Simulation summary

Task: estimate the DFT-r2SCAN result for barium cadmium zinc oxide (Ba₅Cd₄Zn₆O₁₅) [#12].
Answer: hydrogenic donor ionization energy E_D 2.47 meV, effective Bohr radius of a hydrogenic donor 62.7 Å and static dielectric constant for point-charge screening 49.2

Task: estimate the DFT-r2SCAN result for zirconium tin oxide (ZrSnO₄) [#13].
Answer: hydrogenic donor ionization energy E_D 57.70 meV, effective Bohr radius of a hydrogenic donor 6.8 Å and static dielectric constant for point-charge screening 18.2

Task: estimate the DFT-PBEsol result for Zn₄Mg₃Ge₄TeO₁₈ [#143].
Answer: hydrogenic donor ionization energy E_D 26.14 meV, effective Bohr radius of a hydrogenic donor 20.6 Å and static dielectric constant for point-charge screening 13.3

Task: estimate the DFT-r2SCAN result for gallium aluminum oxide (GaAlO₃) [#33].
Answer: hydrogenic donor ionization energy E_D 38.50 meV, effective Bohr radius of a hydrogenic donor 14.7 Å and static dielectric constant for point-charge screening 12.6

Q: What does DFT-PBEsol give for NaLi4H5 [I4/m]?
A: The hydrogenic donor ionization energy E_D is 22.59 meV, the effective Bohr radius of a hydrogenic donor is 15.4 Å and the static dielectric constant for point-charge screening is 19.9.

Task: estimate the DFT-r2SCAN result for gallium zirconium tin oxide (Ga₄Zr₂SnO₁₂) [#12].
Answer: hydrogenic donor ionization energy E_D 33.97 meV, effective Bohr radius of a hydrogenic donor 14.9 Å and static dielectric constant for point-charge screening 14.1

Q: What does DFT-r2SCAN give for BaLuInO4 [Pnma]?
A: The hydrogenic donor ionization energy E_D is 27.18 meV, the effective Bohr radius of a hydrogenic donor is 16.8 Å and the static dielectric constant for point-charge screening is 15.6.

Q: What does DFT-r2SCAN give for Zn2CO4 [Pnma]?
A: The hydrogenic donor ionization energy E_D is 50.01 meV, the effective Bohr radius of a hydrogenic donor is 11.7 Å and the static dielectric constant for point-charge screening is 12.4.

Q: What does DFT-r2SCAN give for scandium indium oxide (ScInO₃) [#73]?
A: The hydrogenic donor ionization energy E_D is 37.00 meV, the effective Bohr radius of a hydrogenic donor is 14.6 Å and the static dielectric constant for point-charge screening is 13.2.

Task: estimate the DFT-PBEsol result for sodium lutetium oxide (NaLuO₂) [#12].
Answer: hydrogenic donor ionization energy E_D 26.04 meV, effective Bohr radius of a hydrogenic donor 16.7 Å and static dielectric constant for point-charge screening 16.4

Task: estimate the DFT-r2SCAN result for GaYGeO₅ [#55].
Answer: hydrogenic donor ionization energy E_D 42.59 meV, effective Bohr radius of a hydrogenic donor 14.2 Å and static dielectric constant for point-charge screening 11.8

Q: What does DFT-r2SCAN give for ordered Ga₁.₅Al₀.₅O₃ [#8]?
A: The hydrogenic donor ionization energy E_D is 48.87 meV, the effective Bohr radius of a hydrogenic donor is 14.3 Å and the static dielectric constant for point-charge screening is 10.3.

Q: What does DFT-r2SCAN give for thorium oxide selenide [#129]?
A: The hydrogenic donor ionization energy E_D is 14.77 meV, the effective Bohr radius of a hydrogenic donor is 19.5 Å and the static dielectric constant for point-charge screening is 24.7.